Computed values

compound	case	functional	remark	result
N at the Σ27 (115)[1-10] symmetric tilt grain boundary in fcc Cu	one solute atom per 1.00 nm²	r²SCAN	only its sign was checked against measurements	solute-induced change in the work of separation per solute atom in the Rice-Wang model, lowest-energy site on either fracture surface (negative = embrittling) -0.97 eV; W_sep(segregated) − W_sep(clean), solute at the lowest-energy site on either fracture surface -0.16 J/m²
Ti at the Σ7 (321)[-111] symmetric tilt grain boundary in fcc Ir	one solute atom per 0.83 nm²	r²SCAN	only its sign was checked against measurements	solute-induced change in the work of separation per solute atom in the Rice-Wang model, lowest-energy site on either fracture surface (negative = embrittling) -0.34 eV; W_sep(segregated) − W_sep(clean), solute at the lowest-energy site on either fracture surface -0.07 J/m²
W at the (21-31) twin boundary in hcp Ru	one solute per 0.93 nm² of boundary area	PBEsol	only its sign in r2SCAN was checked against measurements	Δ(2γ_int) per solute atom in the Rice-Wang model, solute in the as-cleaved position (negative = embrittling) 0.41 eV
Σ3 (111)[1-10] symmetric tilt CSL boundary in CsCl-type IrAl with Al substituted by Cl	one solute per 0.62 nm² of boundary area	r²SCAN	not checked against measurements; the fracture surfaces are metastable	Δ(2γ_int) per solute atom in the Rice-Wang model, solute in the as-cleaved position (negative = embrittling) -3.07 eV; change in work of separation per unit area (solute left in its as-cleaved position) -0.79 J/m²; segregation energy at the free surface without solute redistribution after cleavage, zero at a substitutional site in bulk IrAl (negative = segregates) -5.20 eV
interstitial N at the coincidence interface of Si-terminated CoSi2(111) with Ti(0001)	one solute atom per 0.86 nm², matched at 7:12 surface cells, rotated by 10.9°, Ti strained by -2.2% and -2.2%	r²SCAN	this method missed its lab check; an idealized interface, with no sites tried inside the Ti; the partner has distorted; the fracture surfaces are metastable; the host has moments that may be an artifact; the interface was relaxed in a higher electronic state; the conductor would break within itself first	Rice-Wang change in cleavage work per impurity atom (negative when embrittling), impurity left on the Ti side of the cleaved interface 0.41 eV; change in work of separation per unit area (solute on the Ti fracture surface) 0.08 J/m²
O at the Σ13 (431)[-111] symmetric tilt grain boundary in bcc Mo	one solute atom per 1.01 nm²	r²SCAN	only its sign was checked against measurements	Δ(2γ_int) per solute atom in the Rice-Wang model, solute in the as-cleaved position (negative = embrittling) -1.82 eV; change in work of separation per unit area (solute left in its as-cleaved position) -0.29 J/m²
S substituting for W at the tetragonal WSi2(110)/N-terminated TiN(111) coincidence interface	1 solute per 0.71 nm², 4:9 surface unit cell match, twist angle 0.2°, TiN strain 1.2% and 0.4%	RPBE	the same calculation in r2SCAN missed its lab check; an idealized interface, with no sites tried inside the TiN; a lower, rearranged form isn't counted	change in ideal work of separation per segregant atom, Rice-Wang thermodynamic model, segregant on the WSi2 fracture surface (negative if embrittling) -3.62 eV
interfacial Ta in the Cu(111)/Si3N4(0001) coincidence interface (beta polymorph of Si3N4)	1 solute per 0.50 nm², 9:1 surface unit cell match, twist angle 0°, Si3N4 strain -0.3% and -0.3%	PBEsol	the same calculation in r2SCAN missed its lab check; an idealized interface, with no sites tried inside the Si3N4; the fracture surfaces are metastable; the conductor would break within itself first	Rice-Wang change in cleavage work per impurity atom (negative when embrittling), impurity left on the Cu side of the cleaved interface 0.46 eV
interstitial N at the coincidence interface of Al-terminated θ-CuAl2(001) with Ti(0001)	one solute per 1.08 nm² of interface, lattice-matched at 3:15 surface cells with a 15° twist, mismatch strain of 0.1% and -3.6% taken up by Ti	PBEsol	the same calculation in r2SCAN missed its lab check; an idealized interface, with no sites tried inside the Ti; the partner has distorted; the interface was relaxed in a higher electronic state; the conductor would break within itself first	Rice-Wang change in cleavage work per impurity atom (negative when embrittling), impurity left on the Ti side of the cleaved interface -0.23 eV
Cu segregated to the coincidence interface between Ru(0001) and TiN(001)	1 solute per 1.01 nm², 16:11 surface unit cell match, twist angle 4.3°, TiN strain 3.1% and -0.2%	PBEsol	the same calculation in r2SCAN missed its lab check; an idealized interface, with no sites tried inside the TiN	Rice-Wang change in cleavage work per impurity atom (negative when embrittling), impurity left on the Ru side of the cleaved interface 0.43 eV
interstitial C at the coincidence interface of Al3Sc(111) with N-terminated WC-type TaN(0001)	one solute atom per 0.87 nm², matched at 1:4 surface cells, rotated by 0°, TaN strained by -1.6% and -1.6%	PBEsol	the same calculation in r2SCAN missed its lab check; an idealized interface, with no sites tried inside the TaN; the conductor would break within itself first; the fracture surfaces are metastable	change in ideal work of separation per segregant atom, Rice-Wang thermodynamic model, segregant on the Al3Sc fracture surface (negative if embrittling) -0.89 eV
sigma-5 (310)[001] symmetric tilt grain boundary in fcc Ag with Te impurity	one solute per 1.07 nm² of boundary area	PBEsol	only its sign in r2SCAN was checked against measurements	Δ(2γ_int) per solute atom in the Rice-Wang model, solute in the as-cleaved position (negative = embrittling) -0.57 eV
P substitution for Si at the (131) TB of C54 TiSi2	areal solute density 1/0.73 nm⁻², indices referred to a cell with a < b < c	r²SCAN	not checked against measurements	Δ(2γ_int) per solute atom in the Rice-Wang model, solute in the as-cleaved position (negative = embrittling) -0.33 eV; change in work of separation per unit area (solute left in its as-cleaved position) -0.07 J/m²; segregation energy at the free surface without solute redistribution after cleavage, zero at a substitutional site in bulk TiSi2 (negative = segregates) -0.43 eV
S substituting for Al at the IrAl(110)/Ta-terminated WC-type TaN(0001) coincidence interface	1 solute per 1.14 nm², 9:16 surface unit cell match, twist angle 5.9°, TaN strain -0.4% and -4.2%	r²SCAN	this method missed its lab check; an idealized interface, with no sites tried inside the TaN; the host has moments that may be an artifact; the conductor would break within itself first	change in ideal work of separation per segregant atom, Rice-Wang thermodynamic model, segregant on the IrAl fracture surface (negative if embrittling) -1.28 eV; ΔW_sep (solute on the IrAl fracture surface) -0.18 J/m²
Ge-segregated Mo(001)/TiN(001) coincidence interface	1 solute per 0.79 nm², 8:9 surface unit cell match, twist angle 45°, TiN strain -0.7% and -0.7%	PBEsol	the same calculation in r2SCAN missed its lab check; an idealized interface, with no sites tried inside the TiN	Rice-Wang change in cleavage work per impurity atom (negative when embrittling), impurity left on the Mo side of the cleaved interface -0.64 eV
Co at the CSL interface of Ru(0001) with two graphene layers	one solute atom per 0.82 nm², matched at 13:16 surface cells, rotated by 13.9°, graphene strained by -1% and -1%	RPBE+D4	the same calculation in r2SCAN missed its lab check; an idealized interface, with no sites tried inside the graphene	Rice-Wang strengthening potency per solute atom for solute remaining on graphene after fracture (negative for an embrittler) 4.58 eV
titanium impurity at the CSL Σ9 (221)[1-10] symmetric tilt boundary in fcc rhodium	one solute per 0.87 nm² of boundary area	PBEsol	only its sign in r2SCAN was checked against measurements	solute-induced change in the work of separation per solute atom in the Rice-Wang model, lowest-energy site on either fracture surface (negative = embrittling) -0.27 eV
arsenic substituted for silicon at the coherent interface between C54-phase TiSi2(001) and oxygen-terminated alpha-quartz SiO2(0001)	one solute atom per 0.59 nm², matched at 1:1 surface cells, rotated by 0.1°, SiO2 strained by -2.9% and -3.4%, with a the shortest axis and c the longest	RPBE	the same calculation in r2SCAN missed its lab check; an idealized interface, with no sites tried inside the SiO2; the conductor would break within itself first; the fracture surfaces are metastable; the bare oxygen-rich face may have a lower form	change in ideal work of separation per segregant atom, Rice-Wang thermodynamic model, segregant on the TiSi2 fracture surface (negative if embrittling) -0.59 eV
H at the coincidence interface of Cu(111) with Ta-terminated WC-type TaN(0001)	one solute atom per 0.66 nm², matched at 4:3 surface cells, rotated by 30°, TaN strained by -0.6% and -0.6%	RPBE	the same calculation in r2SCAN missed its lab check; an idealized interface, with no sites tried inside the TaN; the conductor would break within itself first	change in ideal work of separation per segregant atom, Rice-Wang thermodynamic model, segregant on the TaN fracture surface (negative if embrittling) -1.13 eV
Mo at the Rh(111)/TiN(111) coincidence interface with Ti-terminated TiN	1 solute per 1.00 nm², 16:13 surface unit cell match, twist angle 13.9°, TiN strain -0.4% and -0.4%	r²SCAN	this method missed its lab check; an idealized interface, with no sites tried inside the TiN; the conductor would break within itself first	change in ideal work of separation per segregant atom, Rice-Wang thermodynamic model, segregant on the TiN fracture surface (negative if embrittling) 2.75 eV; ΔW_sep (solute on the TiN fracture surface) 0.44 J/m²
interstitial O at the coincidence interface of Si-terminated CoSi2(111) with Ta-terminated WC-type TaN(0001)	one solute atom per 0.86 nm², matched at 7:12 surface cells, rotated by 10.9°, TaN strained by -2.2% and -2.2%	r²SCAN	this method missed its lab check; an idealized interface, with no sites tried inside the TaN; the conductor would break within itself first	change in ideal work of separation per segregant atom, Rice-Wang thermodynamic model, segregant on the CoSi2 fracture surface (negative if embrittling) 0.00 eV; ΔW_sep (solute on the CoSi2 fracture surface) 0.00 J/m²
S substituting for Ni at the NiAl(110)/Ta-terminated WC-type TaN(0001) coincidence interface	1 solute per 1.51 nm², 13:20 surface unit cell match, twist angle 16.1°, TaN strain 1.5% and -0.6%	r²SCAN	this method missed its lab check; an idealized interface, with no sites tried inside the TaN; the host has moments that may be an artifact; the conductor would break within itself first	change in ideal work of separation per segregant atom, Rice-Wang thermodynamic model, segregant on the NiAl fracture surface (negative if embrittling) -1.40 eV; ΔW_sep (solute on the NiAl fracture surface) -0.15 J/m²
O at the coincidence interface of Ir(111) with Al-terminated α-Al2O3(0001)	one solute atom per 0.77 nm², matched at 3:1 surface cells, rotated by 30°, Al2O3 strained by -1.1% and -1.1%	r²SCAN	this method missed its lab check; an idealized interface, with no sites tried inside the Al2O3; the cell's two interfaces act on each other across the thin layer	Rice-Wang change in cleavage work per impurity atom (negative when embrittling), impurity left on the Ir side of the cleaved interface -2.00 eV; change in work of separation per unit area (solute on the Ir fracture surface) -0.42 J/m²
Mn at the coincidence interface of Rh(111) with Ta-terminated WC-type TaN(0001)	one solute atom per 1.00 nm², matched at 16:13 surface cells, rotated by 13.9°, TaN strained by 1.5% and 1.5%	r²SCAN	this method missed its lab check; an idealized interface, with no sites tried inside the TaN; the host has moments that may be an artifact; the conductor would break within itself first	Rice-Wang change in cleavage work per impurity atom (negative when embrittling), impurity left on the Rh side of the cleaved interface -0.27 eV; change in work of separation per unit area (solute on the Rh fracture surface) -0.04 J/m²
t-WSi2(110)/Si-terminated 3C-SiC(111) coincidence interface containing interstitial N	1 solute per 0.71 nm², 4:9 surface unit cell match, twist angle 0.2°, SiC strain -1.7% and -2.5%	PBEsol	the same calculation in r2SCAN missed its lab check; an idealized interface, with no sites tried inside the SiC; includes a transfer of charge that parted faces wouldn't have	change in ideal work of separation per segregant atom, Rice-Wang thermodynamic model, segregant on the SiC fracture surface (negative if embrittling) -1.04 eV
Cl replacing Si at the coincidence heterointerface of CoSi(001) in the B20 structure and the Ti-terminated (111) face of TiN	1 solute per 1.15 nm², 6:15 surface unit cell match, twist angle 0°, TiN strain 1.5% and -2.4%	PBEsol	the same calculation in r2SCAN missed its lab check; an idealized interface, with no sites tried inside the TiN; the interface was relaxed in a higher electronic state; the conductor would break within itself first	change in ideal work of separation per segregant atom, Rice-Wang thermodynamic model, segregant on the CoSi fracture surface (negative if embrittling) -2.20 eV
Sn at the coincidence interface of Al(111) with Al2-terminated α-Al2O3(0001)	1 solute per 0.83 nm², 3:1 surface unit cell match, twist angle 30°, Al2O3 strain 2.8% and 2.8%	PBEsol	the same calculation in r2SCAN missed its lab check; an idealized interface, with no sites tried inside the Al2O3; the interface's composition is only metastable; the fracture surfaces are metastable; the conductor would break within itself first	Rice-Wang change in cleavage work per impurity atom (negative when embrittling), impurity left on the Al side of the cleaved interface -0.62 eV
Sb substituting for Si at the coincidence interface of C54 TiSi2(001) with Si-terminated 3C-SiC(111)	one solute atom per 0.59 nm², matched at 3:7 surface cells, rotated by 10.7°, SiC strained by 1.6% and 1%, with a the shortest axis and c the longest	PBEsol	the same calculation in r2SCAN missed its lab check; an idealized interface, with no sites tried inside the SiC; includes a transfer of charge that parted faces wouldn't have	change in ideal work of separation per segregant atom, Rice-Wang thermodynamic model, segregant on the SiC fracture surface (negative if embrittling) -1.67 eV
Cl at the coincidence interface of Ir(111) with two sheets of graphene	one solute atom per 0.83 nm², matched at 13:16 surface cells, rotated by 13.9°, graphene strained by -0.5% and -0.5%	rev-vdW-DF2	the same calculation in r2SCAN missed its lab check; an idealized interface, with no sites tried inside the graphene	Rice-Wang change in cleavage work per impurity atom (negative when embrittling), impurity left on the Ir side of the cleaved interface -1.61 eV
F at the Ir(111)/TaN(0001) coincidence interface with Ta-terminated WC-type TaN	1 solute per 1.02 nm², 16:13 surface unit cell match, twist angle 13.9°, TaN strain 2.7% and 2.7%	PBEsol	the same calculation in r2SCAN missed its lab check; an idealized interface, with no sites tried inside the TaN; the conductor would break within itself first	Rice-Wang change in cleavage work per impurity atom (negative when embrittling), impurity left on the Ir side of the cleaved interface -0.38 eV
As substituting for Si at the (103)[010] symmetric tilt grain boundary in C11b MoSi2	one solute atom per 0.99 nm²	RPBE	not checked against measurements	solute-induced change in the work of separation per solute atom in the Rice-Wang model, lowest-energy site on either fracture surface (negative = embrittling) -1.29 eV
Σ3 (111)[1-10] symmetric tilt CSL boundary in CsCl-type RhAl with Al substituted by P	one solute per 0.61 nm² of boundary area	r²SCAN	not checked against measurements; the fracture surfaces are metastable	solute-induced change in the work of separation per solute atom in the Rice-Wang model, lowest-energy site on either fracture surface (negative = embrittling) -1.60 eV; W_sep(segregated) − W_sep(clean), solute at the lowest-energy site on either fracture surface -0.42 J/m²; free surface segregation energy E_seg (bulk RhAl substitutional reference, solute in its lowest-energy site on either fracture surface, exothermic negative) -3.05 eV